Computed values

TiNbTe₄ in #10
functional: r²SCAN+rVV10
formation energy: -0.7 eV atom⁻¹

Co₂HfGa in #225
functional: r2SCAN
mass density: 11.14 g/cm3
energy above the lowest-energy combination of other phases: -72 meV/atom
energy of cohesion: 5.12 eV atom⁻¹
N(E_F): 0.24 per eV per atom

BaCaPb in #62
functional: r²SCAN with spin-orbit coupling
VB-edge spin splitting Δ_v from r2SCAN: 0.000 meV
valence-band-edge Rashba constant calculated with r²SCAN: 0.00 eV Å
CB-edge spin splitting Δ_c from r2SCAN: 0.000 meV
r²SCAN conduction-band-edge Rashba constant: 0.00 eV Å
valley splitting at the valence band maximum (r2SCAN): 0.000 meV

Tl₂OsCl₆ in #139
functional: r²SCAN+rVV10
mass density: 5.93 g/cm3
energy above the lowest-energy combination of other phases: -70 meV/atom
energy of cohesion: 3.36 eV atom⁻¹